Computed values

- BN (F-43m), N knock-on, PKA bonded to 4 B, 184-atom supercell, T = 0 K, recoil about 3° off [111] and 68° from the direction to a bonded neighbor, impact parameter 0.2 Å with the B atom 4.7 Å ahead: r2SCAN molecular dynamics (remark: not checked against measurements) energy stored in the relaxed damage (after a recoil of 32.6 eV) 14.58 eV, energy stored in the relaxed damage (after a recoil of 35.7 eV) 14.58 eV
- α-cristobalite SiO2(101) slab bearing 4.9 single silanols (≡Si-OH) per square nanometer of surface, band of the Si-O stretch of OH bonded to Si (mixed with the motion of the slab's own bonds; the higher in wavenumber of 2 such; one mode per cell) at the reacting site before the step O-HfCl3* + H2O → O-HfCl2(OH)* + HCl (earlier: HfCl4 binds at O-H and loses Cl as HCl), A_cell = 1.6 nm²: r2SCAN+rVV10 mean length of the stretching bonds 1.612 Å, Cartesian force constant between the bond's two atoms (along the bond) 29.6 eV/Å², share of the named motion in the band 76 %
- [Ru(C2HO4)(H2O)5]+ in aqueous media, octahedral, singlet, ligand bound by 1 carboxyl O, protonated at carboxyl O; ligand, in any protonation state: oxalate: ωB97M-V/SMD//B3LYP-D4 with no outer waters Wiberg bond order from Ru to the ligand's carboxyl O 0.35, lowest Wiberg bond order from Ru to water 0.27, highest Wiberg bond order from Ru to water 0.31
- the aqueous cleavage of the Si-O bond of Si(CH3)2(OH)-OSi(OH)3 (a cluster model of a low-k organosilicate) by H3PO4 with H3O⁺, 3 further explicit waters, etchant at 1 mol/L, its parts already together, an alternative to the lowest path found, direct path with no adduct: LC-ωPBE-D3(BJ)/SMD//B3LYP-D4 (remark: this method missed its lab check) Gibbs energy barrier at 25 °C (largest rise from the reactants or any minimum reached first) 100.4 kJ/mol
- HfZrO4 (Pc), W_Hf-Mg_Hf associate, polar orthorhombic phase, Hf and Zr in alternate (001) planes, charge +1, spin 1/2, about C1 symmetry, nucleus: Mg with 6 O at 2.03 to 2.38 Å, part of the defect, 2.1 Å from the atom with the most spin: DD-PBE0 on HSE06 geometries quadrupole coupling eQVzz/h of ²⁵Mg 4.35 MHz, net spin on the atom (in its Voronoi cell) -0.004 electrons
- gas-phase protonolysis TS for B(CH3)2(OCH3) + CH3OH → B(CH3)(OCH3)2 + CH4, singlet pathway: ωB97X-D3(BJ) H-C distance (forming bond) 1.41 Å, H-C Mayer bond order (forming bond) 0.41
- GaN, Ge_Ga-Ca_Ga associate, charge +1, spin 1/2, about C1 symmetry, nucleus: Ge with 4 N at 1.83 to 1.89 Å, part of the defect, 4.92 Å from the atom with the most spin: DD-PBE0 on HSE06 geometries quadrupole coupling eQVzz/h of ⁷³Ge 15.6 MHz, net spin on the atom (in its Voronoi cell) 0.000 electrons
- Ta3N5 (Cmcm), Pd_Ta, at the 4c position, 6 × N at ⟨d⟩ = 2.08 Å: G0W0 from r2SCAN + r2SCAN relaxation energies (remark: a lower state may be missing; less sure for a partly filled d or f shell; not converged with the cell's size; not checked against measurements) transition level above valence band (-1/-2) 1.29 eV, transition level above valence band (-2/-3) 1.53 eV
- the gas-phase ligand exchange In(CH3)2F + Al(CH3)3 → In(CH3)3 + Al(CH3)2F: collision theory for hard spheres 5 Å across (remark: not checked against measurements; no saddle was found, and the real rate may be far lower) log10 of an upper bound on the rate constant in cm³ molecule⁻¹ s⁻¹ (100 °C, high-pressure limit) -9.5, log10 of an upper bound on the rate constant in cm³ molecule⁻¹ s⁻¹ (200 °C, high-pressure limit) -9.5, log10 of an upper bound on the rate constant in cm³ molecule⁻¹ s⁻¹ (300 °C, high-pressure limit) -9.4, log10 of an upper bound on the rate constant in cm³ molecule⁻¹ s⁻¹ (400 °C, high-pressure limit) -9.4
- gaseous Ge(OH)(iPr-amd), name: (N,N'-diisopropylacetamidinato)(hydroxo)germanium: binary-encounter-Bethe (BEB) theory on G0W0 levels//ωB97X-D3(BJ) (remark: not checked against measurements) total electron-impact ionization cross section at 10 eV 0.672 Å², total electron-impact ionization cross section at 12 eV 1.74 Å², total electron-impact ionization cross section at 15 eV 4.83 Å², total electron-impact ionization cross section at 20 eV 12.0 Å², total electron-impact ionization cross section at 30 eV 22.3 Å², total electron-impact ionization cross section at 50 eV 30.9 Å²
- alpha-Al2O3 (R-3c), Zr_Al-N_O associate, charge +1, spin 1/2, about C1 symmetry, nucleus: O with 4 Al at 1.87 to 2.00 Å, 2.73 Å from the atom with the most spin: PBEsol on HSE06 geometries isotropic ¹⁷O hyperfine coupling a -3.38 MHz, axial ¹⁷O hyperfine coupling b (A∥ = a + 2b) -4.77 MHz, quadrupole coupling eQVzz/h of ¹⁷O 2.01 MHz, net spin on the atom (in its Voronoi cell) 0.028 electrons
- bare Cu(111), C atom (bonded to 3 H and C; one of 4 alike) of intact adsorbed Zr(NEtMe)4, coverage 0.67 per nm²: r2SCAN on r2SCAN+rVV10 geometries (remark: the hole is probably overscreened in this small cell; a charge-transfer final state, so the main line may lie higher) Bader charge of C (with the core hole, counting its charge) -1.13 e, adsorbate's gain of Bader electrons with the core hole (which overstates the charge transfer) 0.61
- clean cobalt (0001) surface, ordered monolayer of the phosphonic acid C18H39O3P (R-PO(OH)2 → RPO3* + H2, R = octadecyl), packing density 4.76 molecules/nm², 1 per supercell: rev-vdW-DF2 (remark: this kind of calculation missed its lab check) monolayer thickness (from the uncoated surface's top atom to the molecules', not counting H) 21.4 Å
- amorphous InGaZnO_x (In/Ga/Zn molar ratio 3/1/1), 10 non-hydroxyl O atoms (those within 4 Å of the defect) at interstitial H (charge -1; as a hydroxyl; nearest metals Ga at 2.4 Å, Ga at 2.4 Å, In at 3.0 Å, In at 3.0 Å and Zn at 3.3 Å): r2SCAN meta-GGA (remark: not checked against measurements; a learned potential made the glass; metals trap two of the electrons, and in HSE06 such forms are almost never as stable as charge +1; includes a lasting rearrangement of the glass; without the cell's charged background, about 0.2 eV higher per unit of positive charge) mean initial-state O 1s binding-energy shift (relative to the same atoms without the defect) -0.05 eV
- AlN, Sc_Al-Be_Al associate, charge +1, spin 1, about C1 symmetry, nucleus: Be with 3 N at 1.67 to 1.71 Å, part of the defect, 2.57 Å from the atom with the most spin: HSE06 hybrid DFT principal ⁹Be hyperfine value (smallest in size) 3.13 MHz, principal ⁹Be hyperfine value (middle in size) 4.11 MHz, principal ⁹Be hyperfine value (largest in size) 4.36 MHz
- H⁺ release from [Sc(C4H5O6)(H2O)6]²⁺ yielding [Sc(C4H4O6)(H2O)4]⁺ + 2 H2O in water, ligand, in any protonation state: L-tartrate: r2SCAN-D4/SMD//B3LYP-D4 with no outer waters and a literature proton hydration energy (remark: the same calculation in ωB97M-V/SMD missed its lab check; the method's mean absolute error on like measurements is 4.0 log units) pKa at 25 °C -5.4
- Zn_i in amorphous SrTiO3, lowest-energy site per supercell, averaged over supercells: HSE06 on r2SCAN geometries (remark: not checked against measurements; a learned potential made the glass; a charge between them is left out, as it didn't stay on the guest) transition level above valence band (+2/0) 3.87 eV
- Bi_2/ML-MoSe2 (ML = monolayer), lowest-energy structure found, unreacted with the surface: rev-vdW-DF2 (remark: the same calculation in r2SCAN+rVV10 missed its lab check) binding energy per atom against isolated adatoms (positive if bound) 1.28 eV, energy to detach one atom as an isolated adatom 2.57 eV, binding energy per atom against free atoms (positive if bound) 1.69 eV
- fluorinated monoclinic HfO2(-111), with 18.3 F per nm², surface Hf atom (bonded to 3 O and 4 F, and to Cl of the adsorbate; 2.0 Å below the adsorbate-free surface's top heavy atom) beside intact adsorbed ZrCl4, coverage 0.76 per nm²: r2SCAN+rVV10 (remark: the surface is metastable, as it has a lower form; partly dissociated, with a bond stretched by over 18%) shortest bond length Hf-O 1.96 Å, longest bond length Hf-O 2.30 Å, shortest bond length Hf-F 2.07 Å, longest bond length Hf-F 2.44 Å, bond length Hf-Cl (to the adsorbate) 2.53 Å
- anatase TiO2, Mg_Ti, total spin moment of 2 μB in the +2 charge state and 1 μB in the +1 charge state: HISS (remark: the same atoms are lower as another defect; the host also self-traps holes; from an extrapolated curve; such barriers missed their lab check, and real ones can be far lower) classical capture barrier from the configuration-coordinate curves (hole capture at charge +1) 0.03 eV, Marcus capture barrier (hole capture at charge +1) 0.03 eV
- hexagonal La2O3 (P-3m1), Al on La's site next to a vacancy of La, charge -3, C1 but nearly Cs symmetry, atom: the defect's Al, with 4 O and 1 La as neighbours: r2SCAN meta-GGA on-site force constant (stiffest axis, with all other atoms held) 27.9 eV/Å², on-site force constant (middle axis, with all other atoms held) 22.8 eV/Å², on-site force constant (softest axis, with all other atoms held) 19.3 eV/Å²
- low-density amorphous InGaZnO4 (4.75 g/cm³), O atom (neighbours Zn at 2.01 Å (which has 4 O), In at 2.07 Å (6 O), In at 2.16 Å (4 O); 3.63 Å from the defect) at an O vacancy holding one H (charge 0; as H on metal; the missing O was bonded to 3 In; nearest metals In at 2.3 Å, In at 2.3 Å, In at 3.0 Å, Zn at 3.2 Å and Ga at 3.2 Å): HSE06 on r2SCAN geometries (remark: not checked against measurements; a learned potential made the glass; this form is never the stable one in HSE06) isotropic ¹⁷O hyperfine coupling -72.0 MHz, principal ¹⁷O hyperfine value (smallest in size) -55.0 MHz, principal ¹⁷O hyperfine value (middle in size) -55.0 MHz, principal ¹⁷O hyperfine value (largest in size) -106 MHz
- SiHCl2 adsorbed on Mo-precovered (17.7 nm⁻²) Si-terminated Mo3Si(110), lateral cell area: 1.35 nm²: rev-vdW-DF2 (remark: an adsorbed state may be short-lived) shortest bond from adsorbate Cl to surface Mo 2.54 Å, shortest bond from adsorbate Si to surface Mo 2.49 Å, Cl-Si bond length within the adsorbate 2.23 Å, Si-H bond length within the adsorbate 1.50 Å
- Ge(111):H (1 H per top Ge), etch step (*Ge)SiH3 + HF(g) + H2O(g) → *GeH + H2O(g) + SiH3F(g) (HF breaking the last Si-Ge back bond, with H2O as the proton's relay), 1.25 nm² slab model: transition-state theory on HSE06-D3(BJ)//r2SCAN+rVV10 with a CCSD(T) cluster correction (remark: r2SCAN+rVV10 missed its lab check on barriers) log10 of the rate constant of crossing the barrier in s⁻¹ (from the adsorbed state, 25 °C) -9.9, log10 of the rate constant of crossing the barrier in s⁻¹ (from the adsorbed state, 250 °C) -1.5, log10 of the rate constant of crossing the barrier in s⁻¹ (from the adsorbed state, 600 °C) 2.9